First-principles data

FeNb2S6, freestanding sheet by r²SCAN+rVV10 -> DOS near E_F (about ±0.4 eV) 0.195 states/eV per atom, spin polarisation near the Fermi level -18.44 %, largest on-site spin moment 2.518 μB
Sr2AsCl in R-3m, (11-20) surface, 6.7 Å film by GGA-PBEsol -> calculated band-gap energy 0.39 eV
MgHg4Zn3S8 in P3m1, neutral missing Hg atom (site 4 of 4), pure-element reservoirs, 48-atom supercell by AM05 (remark: doubtful: it includes the strain energy of another functional's geometry) -> formation enthalpy 2.49 eV
BiF2Cl(001) in Cmcm, thickness t = 7.2 Å by HSE -> calculated lowest direct bandgap 4.727 eV
HgZn2Te3(010) in Cc, thickness t = 6.6 Å by Stillinger-Weber (force field) -> E_surf 0.57 J/m^2
trigonal Li2ZrF6(10-11), thickness t = 6.3 Å by r²SCAN -> conduction band minimum below the vacuum level 2.92 eV
LaTiO3(001) in C2/m, thickness t = 5.8 Å by r²SCAN -> VBM depth below vacuum 2.83 eV
CsNaCuP in P21/m, Sn on the P site, substitution level 1/8 by LDA (remark: doubtful: the moment doesn't fit the electron count, so bands are partly filled on this k-mesh) -> total spin moment per cell 0.747 μB, largest on-site spin moment 0.341 μB
Pb3SnSe2Te2 in P4mm, neutral missing Te atom (next to 6 Pb), 32-atom host supercell by HSE12 (remark: doubtful) -> total spin moment per cell 0.500 μB, largest on-site spin moment 0.112 μB
Sc3FeSi3 in C2/m by r²SCAN -> a-axis length 9.857 Å, cell length b 3.961 Å, c 12.78 Å
YMn2Si(11-20) in R3m, thickness t = 5.8 Å by GGA-PBEsol (remark: doubtful) -> work function φ 4.02 eV
PdAg2(001) in Pnma, thickness t = 4.5 Å by optB88-vdW (remark: doubtful) -> work function φ 4.94 eV
HfTa3V4C8 in Pm by r²SCAN -> DOS near E_F (about ±0.4 eV) 0.413 states/eV per atom
Ta6Ga5 in P63/mmc, neutral missing Ta atom (11-fold site), Ta-rich limit, 44-atom supercell by r²SCAN+D3(BJ) -> formation enthalpy 2.63 eV
MgAuIn in F-43m, Sn substituting for In, 1 in 16 by HSE (remark: doubtful) -> energy of substitution -0.20 eV
Ag7CuAu in Cm by GGA-PBEsol -> E_f 0.01 eV/atom
Ir2Si in Fm-3m by r²SCAN -> average volume per atom 14.7 Å3/atom
V4GeSiN2 in P-6m2 by r²SCAN+D3(BJ)-ATM+SOC (remark: doubtful: it includes the strain energy of another functional's geometry) -> E_f -0.84 eV/atom
ScInS3 in Cc, Cl on the S site (next to 2 In and 1 Sc), substitution level 1/18 by HSE06+D3(BJ) -> calculated widest band gap in the vicinity of the Fermi level 2.483 eV, calculated HOMO-LUMO gap 0.000 eV
Sr2Cu, (110) thin film, approximately 8 Å thick by optB88-vdW -> DOS near E_F (about ±0.2 eV) 1.007 states/eV per atom
Nb5Al in C2/m, Sn on the Al site, substitution level 1/4 by optB88-vdW -> DOS near E_F (about ±0.4 eV) 0.916 states/eV per atom
1T-Li2NiO2(0001), thickness t = 14.8 Å by PBEsol+U -> conduction band minimum below the vacuum level 0.35 eV
FeIr2(100) in C2/m, thickness t = 18.6 Å by GGA-PBEsol (remark: not the ground state) -> DOS near E_F (about ±0.2 eV) 1.171 states/eV per atom, spin polarisation near the Fermi level 5.47 %, largest on-site spin moment 2.266 μB
cubic BaFeO3 in Pm-3m, Sn on the Fe site, substitution level 1/8 by vdW-DF-cx -> DOS near E_F (about ±0.4 eV) 0.268 states/eV per atom, spin polarisation near the Fermi level -14.26 %, total spin moment per cell 25.5 μB, largest on-site spin moment 3.132 μB
MgSc3Pt2 in Pmc21 by r²SCAN -> a-axis length 4.414 Å, cell length b 8.152 Å, c 6.674 Å
MgZnGe3O8 in Cm by r²SCAN -> E_f -1.97 eV/atom
CrAl3(0001) in P63/mmc, thickness t = 6.8 Å by PBEsol+DMFT -> largest persistent d-electron local moment in the paramagnet 2.695 μB, instantaneous d-shell moment (maximum over sites) 3.162 μB
YMoN3 in Pmc21, (010) surface, 11.8 Å film by SevenNet-l3i5 (machine-learned potential) -> E_surf 0.57 J/m^2
La2Pd3Zn6(10-10) in P-62m, thickness t = 6.6 Å by r²SCAN -> work function φ 3.38 eV
Ti3Si5C8 in Pm, P on the C site (site 3 of 8), substitution level 1/16 by r²SCAN+rVV10 (remark: doubtful: it includes the strain energy of another functional's geometry) -> energy of substitution 1.47 eV
Ba3Sr2In4 in P-3m1 by optPBE-vdW (remark: doubtful: it includes the strain energy of another functional's geometry) -> E_f -0.42 eV/atom
NbWV2S5Te3 in Pm by rev-vdW-DF2 -> R(589 nm) 41.29 %, refractive index at 589 nm 3.817, extinction coefficient k at 589 nm 1.674, refractive index at 193 nm 1.502, extinction coefficient k at 193 nm 1.805